DFT results

## gaseous Ir(NH2)⁻, doublet, anion of: amidoiridium
ωB97X-D3(BJ) results
ZPVE: 0.654 eV

## gaseous BiMe2⁻, singlet, anion of: dimethylbismuth
ωB97X-D3(BJ) results
ZPVE: 1.914 eV

## gaseous Sn(OtBu)3⁻, singlet, anion of: tris(tert-butoxo)tin
ωB97X-D3(BJ) results
ZPVE: 10.233 eV

## gaseous Ge(NH2)⁻, triplet, anion of: amidogermanium
ωB97X-D3(BJ) results
ZPVE: 0.649 eV